{"formula": "VCoGe", "sg": "No. 215", "xc": "GGA-PBEsol", "volume [Å³ per atom]": 14}
{"formula": "NiF2", "sg": "Pa-3", "case": "on the lattice of PdF2", "xc": "r²SCAN", "net moment [μB per atom]": 0.7}
{"formula": "HfInTe2", "sg": "No. 166", "case": "on the lattice of HfInSe2", "xc": "SCAN", "density of states within about 0.2 eV of the Fermi level [states/eV per atom]": 0.435, "mean Fermi velocity [10⁵ m/s]": 7.094}
{"formula": "FeZn5Cd", "sg": "No. 40", "xc": "GGA-PBEsol", "volume [Å³ per atom]": 15}
{"formula": "In4Al2N5As", "sg": "No. 156", "case": "on the lattice of In4Ga2N5As", "xc": "HSE", "density of states within about 0.4 eV of the Fermi level [states/eV per atom]": 0.099}
{"formula": "TiNbO4", "sg": "No. 119", "xc": "GGA-PBEsol", "density of states within about 0.2 eV of the Fermi level [states/eV per atom]": 0.633, "spin polarisation near the Fermi level [%]": 51.89, "largest spin moment on one atom [μB]": 0.391}
{"formula": "ZrAgZn", "sg": "P-62m", "xc": "GGA-PBEsol", "elastic constant C33 [GPa]": 160.4, "elastic constant C44 [GPa]": 44.88, "Poisson's ratio (Hill average)": 0.380, "longitudinal speed of sound in a polycrystal [km/s]": 4.444, "transverse speed of sound in a polycrystal [km/s]": 1.954, "elastic Debye temperature [K]": 251.7}
{"formula": "Sc4ZrO", "sg": "C2/c", "case": "+4.5% uniaxial strain along [100]", "xc": "r²SCAN", "lattice constant a [Å]": 14.98, "lattice constant b [Å]": 5.638, "lattice constant c [Å]": 6.034, "density [g/cm³]": 3.894, "mean distance to the nearest neighbour [Å]": 2.415, "shortest distance from Sc to its first shell of neighbours [Å]": 2.216}